{"compound": "Li2BeGeS4", "space_group": "I-4, No. 82", "method": "HSE06", "calculated lowest direct bandgap [eV]": 4.21}
{"compound": "SrSn3Nb8O24", "space_group": "C2", "method": "r2SCAN", "E_f [eV atom⁻¹]": -2.71}
{"compound": "ordered Mg0.25Hg0.5Cd0.25Ge0.5Si0.5P2", "space_group": "P-4, No. 81", "system": "carriers: holes", "method": "PBEsol, with HSE06's band energies", "μp along the axis of maximum hole mobility, from full matrix elements [cm²/Vs]": 480, "hole mobility perpendicular to the c axis in a tetragonal, trigonal or hexagonal crystal [cm²/Vs]": 260, "μh along c (tetragonal, trigonal or hexagonal) [cm²/Vs]": 480, "μ(m*_DOS/m0)^(3/2) for holes [cm²/Vs]": 84, "magnitude of the Seebeck coefficient at a hole concentration of 10¹⁸ cm⁻³ in that model [μV/K]": 340, "percentage of hole resistivity due to acoustic phonon scattering (rounded to the nearest 5%) [%]": 10}
{"compound": "Mg29In2Te32", "space_group": "P-42m, No. 111", "method": "r2SCAN+rVV10", "calculated band gap Eg [eV]": 1.44}
{"compound": "GaAl2Sb3", "space_group": "Pmn21", "system": "(132) surface", "method": "r2SCAN+rVV10", "surface energy per unit area [J/m²]": 0.74}
{"compound": "ordered NaMg2In0.8Ga0.2Te4", "space_group": "P2_1, No. 4", "method": "r2SCAN+rVV10", "total magnetic moment per atom [μB/atom]": 0.00}
{"compound": "GeTe", "space_group": "Pnma, No. 62", "system": "interstitial H atom (H_i)", "method": "r2SCAN+rVV10, against HSE06's band edges", "depth of the deepest CTL from the closest band edge [eV]": 0.08, "donor ionisation energy (EC − ED) [eV]": 0.08, "acceptor energy level EA measured from the top of the valence band [eV]": 0.45, "defect formation energy of interstitial hydrogen in the +1 charge state for EF at the top of the valence band [eV]": 0.95}
{"compound": "Al12C3N8", "space_group": "R3m", "method": "r2SCAN", "crystallographic density Dx [g/cm^3]": 3.17, "signed distance to the hull of all other phases (positive above) [meV atom⁻¹]": 57, "cohesive energy per atom [eV atom⁻¹]": 5.68}
{"compound": "LiMgCd3Zn3InS9", "space_group": "Pm, No. 6", "method": "r2SCAN+rVV10", "bulk modulus K [GPa]": 45}
{"compound": "CuScTi2N4", "space_group": "P-3m1, No. 164", "method": "r2SCAN", "crystallographic density Dx [g/cm^3]": 4.93, "signed distance to the hull of all other phases (positive above) [meV atom⁻¹]": 51, "cohesive energy per atom [eV atom⁻¹]": 6.05}
{"compound": "TlAgCdTe2", "space_group": "Pnma, No. 62", "method": "r2SCAN+rVV10", "calculated lowest direct bandgap [eV]": 0.95}
{"compound": "Ca3In4O9", "space_group": "C2/m", "method": "HSE06", "calculated band gap Eg [eV]": 3.68}